{"compound": "spinel Y2CdS4", "space_group": "Fd-3m", "method": "r2SCAN", "magnetic moment per atom [μB per atom]": 0.00}
{"compound": "Na1 O6 Sb1 Te1", "space_group": "R3, rhombohedral", "method": "r2SCAN", "magnetic moment per atom [μB per atom]": 0.00}
{"compound": "Cl4 I1 Rb1", "space_group": "I4/mcm, tetragonal", "method": "r2SCAN+rVV10", "magnetic moment per atom [μB per atom]": 0.00}
{"compound": "Ag1 S4 V1 Zn1", "space_group": "I-4, tetragonal", "method": "r2SCAN+rVV10", "magnetic moment per atom [μB per atom]": 0.00}
{"compound": "Na3PrO3", "space_group": "P63/mmc", "method": "r2SCAN", "remark": "4f moments left out", "magnetic moment per atom [μB per atom]": 0.00}
{"compound": "Be3 Ni2 Sc1", "space_group": "P6/mmm, hexagonal", "method": "r2SCAN", "magnetic moment per atom [μB per atom]": 0.05}
{"compound": "La1 Mg1 Pt2 Si1", "space_group": "P4/nmm, tetragonal", "method": "PBE", "magnetic moment per atom [μB per atom]": 0.00}
{"compound": "As1 O6 Sb3", "space_group": "P-1, triclinic", "method": "r2SCAN", "magnetic moment per atom [μB per atom]": 0.00}
{"compound": "Co1 Cr1 O4", "space_group": "Cmcm, orthorhombic", "method": "r2SCAN+rVV10", "magnetic moment per atom [μB per atom]": 0.00}
{"compound": "H4 Ti1 V1", "space_group": "R-3m, rhombohedral", "method": "r2SCAN", "magnetic moment per atom [μB per atom]": 0.00}
{"compound": "TlAl(SO4)2", "space_group": "R-3m", "method": "r2SCAN", "magnetic moment per atom [μB per atom]": 0.00}
{"compound": "In2AsP", "space_group": "P-4m2", "method": "HSEsol", "magnetic moment per atom [μB per atom]": 0.00}
{"compound": "F13 K5 Th2", "space_group": "Amm2, orthorhombic", "method": "r2SCAN", "magnetic moment per atom [μB per atom]": 0.00}
{"compound": "O3 Rb1", "space_group": "I4/mcm, tetragonal", "method": "r2SCAN", "magnetic moment per atom [μB per atom]": 0.00}
{"compound": "N2 Te1 U2", "space_group": "I4/mmm, tetragonal", "method": "PBE", "magnetic moment per atom [μB per atom]": 0.80}
{"compound": "Bi2 Lu1 Mg1 Rh4", "space_group": "R-3m, rhombohedral", "method": "r2SCAN", "magnetic moment per atom [μB per atom]": 0.23}